1. Si(100)-(2×1) with one OH and one H coadsorbed on each dimer in a non-alternating arrangement along the row, surface Si atom (bonded to O and 2 Si, and to O of the adsorbate; 1.5 Å below the adsorbate-free surface's top heavy atom) beside reacted COS (inserted into a surface Si-Si bond), surface concentration Γ = 0.85 nm⁻²: r2SCAN+rVV10 (remark: the surface is metastable, as it has a lower form; other products may be lower) bond length Si-O 1.64 Å, shortest bond length Si-Si 2.33 Å, longest bond length Si-Si 2.35 Å, bond length Si-O (to the adsorbate) 1.68 Å